First-principles data

DFT (LDA) run on TaMo3Se7Te (P3m1) finished: mean density of states in a window of roughly ±0.4 eV centred on EF = 0.243 states/eV per atom
BLYP+SOC run on trigonal AsBGaSb (P3m1, #156) (remark: doubtful) finished: mean density of states in a window of roughly ±0.4 eV centred on EF = 0.120 states/eV per atom
DFT-HSE06 run on tetragonal HfZrSn2Te8 (hafnium zirconium tin telluride) (I-4m2, #119) finished: mean density of states in a window of roughly ±0.4 eV centred on EF = 0.227 states/eV per atom
DFT (LDA) run on tetragonal HfTiV2Ge2 (hafnium titanium vanadium germanide) (I4mm, #107) finished: mean density of states in a window of roughly ±0.4 eV centred on EF = 0.633 states/eV per atom
DFT-PBEsol run on triclinic VTaGe4 (vanadium tantalum germanide) (P-1, #2) finished: mean density of states in a window of roughly ±0.4 eV centred on EF = 0.381 states/eV per atom
LDA (VWN) run on monoclinic intermetallic Mg2Hg2RhNi (C2, #5) finished: mean density of states in a window of roughly ±0.4 eV centred on EF = 0.432 states/eV per atom
DFT-r2SCAN run on monoclinic As2Bi6La3Sb (C2/m, #12), -1% biaxial strain in the (010) plane finished: mean density of states in a window of roughly ±0.4 eV centred on EF = 0.532 states/eV per atom, energy relative to the unstrained structure = 2.090 meV/atom, mean in-plane stress σ∥ (positive = tensile) = -1.161 GPa
MS0 run on orthorhombic intermetallic MgY2Al (Immm, #71) finished: mean density of states in a window of roughly ±0.4 eV centred on EF = 0.532 states/eV per atom
DFT-HSE06 run on RuPb2 (I4/mcm) finished: mean density of states in a window of roughly ±0.4 eV centred on EF = 0.551 states/eV per atom, shear modulus (VRH average) = 45.66 GPa, isotropic Young's modulus in the Voigt–Reuss–Hill (VRH) scheme = 119.5 GPa, stiffness matrix element C11 = 181.1 GPa, stiffness matrix element C12 = 77.20 GPa, stiffness matrix element C13 = 64.51 GPa
DFT-r2SCAN run on trigonal Al3C4Si2Ti3 (P-3m1, #164) finished: mean density of states in a window of roughly ±0.4 eV centred on EF = 0.241 states/eV per atom
DFT-HSE06 run on monoclinic intermetallic Zr8AgAuIn2 (C2/m, #12) finished: mean density of states in a window of roughly ±0.4 eV centred on EF = 0.642 states/eV per atom, maximum zone-centre phonon frequency ω_max of the modelled cell = 220.7 cm^-1, enthalpy of mixing ΔH_mix from the Cmmm end members Zr4AgIn and Zr4AuIn = 0.539 meV/atom
DFT-PBEsol run on tetragonal intermetallic MnRu (P4/mmm, #123) finished: mean density of states in a window of roughly ±0.4 eV centred on EF = 1.144 states/eV per atom, maximum zone-centre phonon frequency ω_max of the modelled cell = 255.6 cm^-1, maximum atom-resolved spin moment = 1.634 μ_B